Crystal	Case	Functional	Remark	Result
dried a-SiO2 slab with a free OH coverage of 1.4 nm⁻² and strained Si exposed at the surface	O atom (bonded to S, and to Si of the surface) of intact adsorbed MeSO3H, adsorbate coverage of 0.69 per nm²	PBEsol ΔSCF on r²SCAN+rVV10 geometries	its lab check passed, but had no case like this; one small patch, and a learned potential made the glass; the surface is metastable, as it has a lower form; at best metastable, as a reacted form is lower	binding energy E_b of the oxygen 1s level with respect to the vacuum level of the surface without adsorbates (calibrated to one measured line) 539.69 eV; O 1s relative binding energy (substrate line set to zero) 1.52 eV
clean α-Al2O3(0001)	surface O atom (bonded to 2 Al, and to Ta of the adsorbate; 0.3 Å above the adsorbate-free surface's top heavy atom) beside reacted Ta(NMe2)5 (split into C8H24N4Ta (on Al and O) and C2H6N (on Al)), adsorbate coverage of 0.73 per nm²	r²SCAN ΔSCF on r²SCAN+rVV10 geometries	its lab check passed, but had no case like this; other products may be lower	binding energy E_b of the oxygen 1s level with respect to the vacuum level of the surface without adsorbates (calibrated to one measured line) 535.82 eV; O 1s relative binding energy (substrate line set to zero) 0.49 eV; initial-state contribution to the O 1s core-level shift relative to the substrate peak 0.93 eV; core-hole screening contribution to the O 1s BE shift relative to the substrate signal -0.44 eV
hydroxylated monoclinic HfO2(-111) surface (2.3 terminal OH/nm², 2.3 bridging OH/nm²)	surface O atom (bonded to 2 Hf, and to Hf of the adsorbate; 0.6 Å below the adsorbate-free surface's top heavy atom; one of 2 alike) beside the adsorbed product of the step O-H* + (O)2Hf(C5H5)(NMe2)* → (O)3Hf(C5H5)* + HNMe2 (earlier: HfCp(NMe2)3 binds at O-H and loses NMe2 as HNMe2, then the grafted group loses NMe2 as HNMe2 to another O-H), adsorbate coverage of 0.76 per nm²	HSE06 ΔSCF on r²SCAN+rVV10 geometries	its lab check passed, but had no case like this; the product may have lower forms	binding energy E_b of the oxygen 1s level with respect to the vacuum level of the surface without adsorbates (calibrated to one measured line) 535.66 eV; O 1s relative binding energy (substrate line set to zero) 0.46 eV